{"compound": "In2Au6Pd", "space_group": "C2/m, No. 12", "system": "(010) slab, d_slab = 8.2 Å", "method": "optB88-vdW", "WF [eV]": 5.04}